Simulation summary

| Crystal | Case | Method | Remark | log K at 25 °C |
|---|---|---|---|---|
| reaction [TaO(OH)4(H2O)]⁻(aq) + C7H6O3(aq) ⇌ [TaO(C7H4O3)(OH)2(H2O)]⁻(aq) + 2 H2O | ligand, in any protonation state: salicylate | DLPNO-CCSD(T)/CBS//B3LYP-D4 plus ωB97M-V/SMD solvation with no outer waters | not checked against measurements, and ωB97M-V/SMD's mean absolute error on binding constants is 9.3 log units | 11.5 |